First-principles data

Calculations on Ca3NiSn4 (Pmmn) with r²SCAN yield a resistivity–mean free path product along the worst axis of 30.8 ×10⁻¹⁶ Ω m². With r²SCAN, we obtain for La4CuAl3 (P4/mmm) a resistivity–mean free path product along the worst axis of 23.2 ×10⁻¹⁶ Ω m². Calculations on Ti6Co5Ir (Immm) with r²SCAN yield a resistivity–mean free path product along the worst axis of 15.9 ×10⁻¹⁶ Ω m² and a transport spin polarization Pt of 30 %. Calculations on ZrNi4Al8 (I4/mmm) with r²SCAN yield a resistivity–mean free path product along the worst axis of 16.2 ×10⁻¹⁶ Ω m².